| compound | space group | system | functional | remark | Hall carrier concentration n_H at 295 K (from the magnitude of the mean R_H) [×10²² cm⁻³] | Hall mobility μ_H at 295 K per nanometer of mean free path [cm²/Vs] |
|---|---|---|---|---|---|---|
| IrSn2 | Fm-3m | relaxed using the r2SCAN functional | HSE06 + Boltzmann transport with a constant mean free path | the same calculation in r2SCAN missed its lab check | 1.96 | 2.60 |
| La3PbC | Pm-3m | r2SCAN structure | LAK + Boltzmann transport with a constant mean free path | the same calculation in r2SCAN missed its lab check | 0.740 | 3.40 |
| Au2Bi | Fd-3m | r2SCAN structure | r²SCAN + Boltzmann transport with a constant mean free path | this method missed its lab check; the bands' parts of the mean Hall coefficient nearly cancel, so unequal scattering could change even its sign | 25.1 | 0.110 |
| D019 Al3Y | P63/mmc | r2SCAN structure | PBEsol + Boltzmann transport with a constant mean free path | the same calculation in r2SCAN missed its lab check; so anisotropic that a polycrystal's value can lie far from the mean | 4.12 | 0.841 |